DFT results

amorphous InGaZnO4 of low density (5.24 g/cm³), O atom (bonded to 1 In, 1 Ga and 1 Zn at 1.84 to 2.09 Å), defect-free, quenched sample 5 | r²SCAN (remark: such values missed their lab check; a learned potential made the glass) | quadrupole coupling C_Q of ¹⁷O: 3.77 MHz | field-gradient asymmetry η: 0.61
glassy In2O3, O atom (bonded to 4 In at 2.11 to 2.29 Å), sample 3, generated by quenching, no defect introduced | r2SCAN with semicore states (remark: such values missed their lab check; a learned potential made the glass; the sign means little, as η is near 1) | quadrupole coupling C_Q of ¹⁷O: 2.83 MHz
amorphous indium gallium zinc oxide with an atomic ratio of In:Ga:Zn = 1:2:1, O atom (bonded to 1 In, 1 Ga and 1 Zn; 3.50 Å from the defect) at interstitial H (charge -1; as a hydroxyl; nearest metals Zn at 2.5 Å, Zn at 2.5 Å, Zn at 2.5 Å, Ga at 3.2 Å and Ga at 3.2 Å) | r²SCAN (remark: such values missed their lab check; a learned potential made the glass; metals trap two of the electrons, and in HSE06 such forms are almost never as stable as charge +1; includes a lasting rearrangement of the glass) | quadrupole coupling C_Q of ¹⁷O: 4.89 MHz | field-gradient asymmetry η: 0.34
amorphous In-Ga-Zn oxide (In:Ga:Zn = 2:2:1), O atom (bonded to 2 Ga and 1 Zn at 1.83 to 1.93 Å), defect-free, quenched sample 6 | r2SCAN with semicore states (remark: such values missed their lab check; a learned potential made the glass) | quadrupole coupling C_Q of ¹⁷O: 5.78 MHz
amorphous In-Ga-O with In:Ga = 1:5, O atom (bonded to 1 In and 2 Ga; 2.72 Å from the defect) at an O vacancy (charge 0; the missing O was bonded to 3 Ga; nearest metals Ga at 1.4 Å, Ga at 1.5 Å, Ga at 2.3 Å, Ga at 2.7 Å and Ga at 3.4 Å) | LAK on r2SCAN geometries (remark: such values missed their lab check; a learned potential made the glass; includes a lasting rearrangement of the glass) | quadrupole coupling C_Q of ¹⁷O: -5.66 MHz
amorphous indium gallium zinc oxide with an atomic ratio of In:Ga:Zn = 4:1:1, O atom (bonded to 2 In and 2 Ga; 3.16 Å from the defect) at an O vacancy (charge +2; the missing O was bonded to 2 In and 2 Ga; nearest metals Ga at 2.2 Å, In at 2.3 Å, In at 2.5 Å, Ga at 2.8 Å and Zn at 3.3 Å) | r²SCAN (remark: such values missed their lab check; a learned potential made the glass; includes a lasting rearrangement of the glass) | quadrupole coupling C_Q of ¹⁷O: -1.82 MHz | field-gradient asymmetry η: 0.59
amorphous In-Ga oxide (In:Ga = 1:2), O atom (bonded to 3 Ga at 1.83 to 2.02 Å), defect-free, quenched sample 2 | HSE06 on r2SCAN geometries (remark: such values missed their lab check; a learned potential made the glass) | quadrupole coupling C_Q of ¹⁷O: -6.17 MHz
amorphous In-Zn-O with In:Zn = 1:5, O atom (bonded to 1 In and 2 Zn; 2.85 Å from the defect) at an O vacancy holding two H (charge +2; as one H on metal and a hydroxyl; the missing O was bonded to 3 In; nearest metals In at 2.1 Å, In at 2.2 Å, In at 2.9 Å, Zn at 3.5 Å and In at 3.6 Å) | r²SCAN (remark: such values missed their lab check; a learned potential made the glass) | quadrupole coupling C_Q of ¹⁷O: 5.12 MHz | field-gradient asymmetry η: 0.23
amorphous indium gallium zinc oxide with an atomic ratio of In:Ga:Zn = 1:1:2, O atom (bonded to 2 In and 2 Zn; 3.17 Å from the defect) at an O vacancy (charge 0; the missing O was bonded to 2 In and 2 Zn; nearest metals Zn at 1.7 Å, In at 1.8 Å, In at 2.5 Å, Zn at 2.6 Å and Zn at 3.5 Å) | LAK on r2SCAN geometries (remark: such values missed their lab check; a learned potential made the glass; the sign means little, as η is near 1) | quadrupole coupling C_Q of ¹⁷O: -0.90 MHz
amorphous indium gallium zinc oxide with an atomic ratio of In:Ga:Zn = 2:1:1, O atom (bonded to 2 Ga and 2 Zn at 1.89 to 2.05 Å), sample 4, generated by quenching, no defect introduced | LAK on r2SCAN geometries (remark: such values missed their lab check; a learned potential made the glass; the sign means little, as η is near 1) | quadrupole coupling C_Q of ¹⁷O: -2.68 MHz
amorphous Ga-Zn-O with Ga:Zn = 1:2, O atom (bonded to 3 Ga; 2.50 Å from the defect) at interstitial H (charge -1; as a hydroxyl; nearest metals Ga at 2.3 Å, Ga at 2.5 Å, Ga at 2.6 Å, Zn at 3.1 Å and Zn at 3.1 Å) | HSE06 on r2SCAN geometries (remark: such values missed their lab check; a learned potential made the glass; metals trap two of the electrons, and in HSE06 such forms are almost never as stable as charge +1) | quadrupole coupling C_Q of ¹⁷O: 5.87 MHz
amorphous indium gallium zinc oxide with an atomic ratio of In:Ga:Zn = 2:3:1, O atom (bonded to 2 Ga and 1 Zn; 2.05 Å from the defect) at an O vacancy (charge +2; the missing O was bonded to 1 In, 2 Ga and 1 Zn; nearest metals Ga at 1.9 Å, Ga at 2.2 Å, Zn at 2.3 Å, In at 2.7 Å and Ga at 3.0 Å) | HSE06 on r2SCAN geometries (remark: such values missed their lab check; a learned potential made the glass; the sign means little, as η is near 1) | quadrupole coupling C_Q of ¹⁷O: 4.96 MHz
amorphous In-Ga-Zn oxide (In:Ga:Zn = 4:2:3), O atom (bonded to 2 In, 1 Ga and 1 Zn; 3.73 Å from the defect) at interstitial H (charge -1; as H on metal; nearest metals In at 1.8 Å, In at 2.0 Å, Ga at 2.1 Å, In at 2.6 Å and In at 3.5 Å) | HSE06 on r2SCAN geometries (remark: such values missed their lab check; a learned potential made the glass; usually not the lowest form at this charge) | quadrupole coupling C_Q of ¹⁷O: 2.75 MHz
amorphous In-Ga-Zn oxide (In:Ga:Zn = 1:1:4), O atom (bonded to 1 In, 1 Ga and 2 Zn at 1.81 to 2.59 Å), defect-free, quenched sample 2 | r²SCAN (remark: such values missed their lab check; a learned potential made the glass) | quadrupole coupling C_Q of ¹⁷O: 2.08 MHz | field-gradient asymmetry η: 0.65
amorphous indium gallium zinc oxide with an atomic ratio of In:Ga:Zn = 5:1:6, O atom (bonded to 4 In; 3.86 Å from the defect) at interstitial H (charge -1; as a hydroxyl; nearest metals Zn at 2.4 Å, Zn at 2.5 Å, In at 2.7 Å, Zn at 2.9 Å and Zn at 3.3 Å) | r²SCAN (remark: such values missed their lab check; a learned potential made the glass; it may ionize in a larger cell; metals trap two of the electrons, and in HSE06 such forms are almost never as stable as charge +1) | quadrupole coupling C_Q of ¹⁷O: 3.01 MHz | field-gradient asymmetry η: 0.19
amorphous In-Zn-O with In:Zn = 2:1, O atom (bonded to 4 In; 3.50 Å from the defect) at an O vacancy (charge +2; the missing O was bonded to 4 In; nearest metals In at 2.0 Å, In at 2.1 Å, In at 2.3 Å, In at 2.6 Å and In at 3.4 Å) | LAK on r2SCAN geometries (remark: such values missed their lab check; a learned potential made the glass) | quadrupole coupling C_Q of ¹⁷O: 1.31 MHz
amorphous Ga-Zn-O with Ga:Zn = 2:1, O atom (bonded to 3 Ga at 1.86 to 1.92 Å) (the 3rd highest in coupling of 3 such), sample 1, generated by quenching, no defect introduced | LAK on r2SCAN geometries (remark: such values missed their lab check; a learned potential made the glass) | quadrupole coupling C_Q of ¹⁷O: 4.90 MHz
amorphous indium gallium zinc oxide with an atomic ratio of In:Ga:Zn = 3:1:2, O atom (bonded to 2 In, 1 Ga and 1 Zn; 3.12 Å from the defect) at interstitial H (charge +1; as a hydroxyl; nearest metals In at 2.6 Å, In at 2.7 Å, Ga at 2.9 Å, In at 3.0 Å and Ga at 3.1 Å) | LAK on r2SCAN geometries (remark: such values missed their lab check; a learned potential made the glass) | quadrupole coupling C_Q of ¹⁷O: 1.44 MHz
amorphous Ga-Zn-O with Ga:Zn = 1:1, O atom (bonded to 2 Ga and 1 Zn; 3.09 Å from the defect) at an O vacancy (charge 0; the missing O was bonded to 2 Ga and 1 Zn; nearest metals Zn at 1.6 Å, Ga at 1.6 Å, Ga at 2.7 Å, Zn at 3.7 Å and Ga at 3.7 Å) | r²SCAN (remark: such values missed their lab check; a learned potential made the glass) | quadrupole coupling C_Q of ¹⁷O: 4.18 MHz | field-gradient asymmetry η: 0.53
amorphous indium gallium zinc oxide with an atomic ratio of In:Ga:Zn = 2:1:2, O atom (bonded to 2 In and 2 Zn; 2.51 Å from the defect) at an O vacancy (charge +2; the missing O was bonded to 1 In, 1 Ga and 1 Zn; nearest metals Zn at 2.3 Å, Ga at 2.7 Å, In at 3.0 Å, In at 3.1 Å and Ga at 3.4 Å) | LAK on r2SCAN geometries (remark: such values missed their lab check; a learned potential made the glass; the sign means little, as η is near 1) | quadrupole coupling C_Q of ¹⁷O: -2.08 MHz
amorphous indium gallium zinc oxide with an atomic ratio of In:Ga:Zn = 1:3:6, O atom (bonded to 1 Ga and 2 Zn; 3.05 Å from the defect) at an O vacancy (charge +2; the missing O was bonded to 1 Ga and 2 Zn; nearest metals Zn at 1.9 Å, Ga at 2.4 Å, Zn at 2.5 Å, Ga at 2.8 Å and Zn at 3.6 Å) | LAK on r2SCAN geometries (remark: such values missed their lab check; a learned potential made the glass) | quadrupole coupling C_Q of ¹⁷O: -5.57 MHz
amorphous In-Ga-Zn oxide (In:Ga:Zn = 1:3:2), O atom (bonded to 1 In, 2 Ga and 1 Zn at 1.88 to 2.28 Å), defect-free, quenched sample 3 | LAK on r2SCAN geometries (remark: such values missed their lab check; a learned potential made the glass) | quadrupole coupling C_Q of ¹⁷O: 1.80 MHz
amorphous In-Ga-O with In:Ga = 3:1, O atom (bonded to 2 In and 1 Ga; 2.80 Å from the defect) at an O vacancy holding two H (charge 0; as two H on metals; the missing O was bonded to 1 In and 2 Ga; nearest metals Ga at 1.8 Å, In at 2.2 Å, Ga at 2.5 Å, Ga at 2.9 Å and Ga at 3.5 Å) | r²SCAN (remark: such values missed their lab check; a learned potential made the glass) | quadrupole coupling C_Q of ¹⁷O: 4.44 MHz | field-gradient asymmetry η: 0.31
amorphous In-Ga-Zn oxide (In:Ga:Zn = 2:1:3), O atom (bonded to 2 In and 1 Zn; to 2 In and 2 Zn without the defect; 2.37 Å from the defect) at an O vacancy (charge 0; the missing O was bonded to 1 In, 1 Ga and 2 Zn; nearest metals Zn at 1.7 Å, In at 1.7 Å, Ga at 2.0 Å, Zn at 2.4 Å and Zn at 3.5 Å) | LAK on r2SCAN geometries (remark: such values missed their lab check; a learned potential made the glass; it may ionize in a larger cell; includes a lasting rearrangement of the glass) | quadrupole coupling C_Q of ¹⁷O: 2.11 MHz